DFT results

PBEsol on HSE06 geometries predicts that a missing In atom (VIn) in bixbyite In2O3 in Ia-3, no. 206 (charge 0, spin 1/2, on the In site with 6 O at a mean 2.19 Å, about C2 symmetry, nucleus: In with 5 O at 2.05 to 2.21 Å, 3.16 Å from the atom with the most spin, mean of 2 alike) (remark: the sign means little, as η is near 1) has a quadrupole coupling eQVzz/h of ¹¹⁵In of -128 MHz. DD-PBE0 on HSE06 geometries predicts that the Zn–Zn complex (ZnGa–ZnGa) in InGaZnO4 in P2/m, no. 10 (Ga and Zn ordered in rows, charge -1, spin 1/2, about Cs symmetry, nucleus: In with 6 O at 2.16 to 2.21 Å, 3.28 Å from the atom with the most spin) has a quadrupole coupling eQVzz/h of ¹¹⁵In of 148 MHz and a net spin on the atom (in its Voronoi cell) of -0.002 electrons.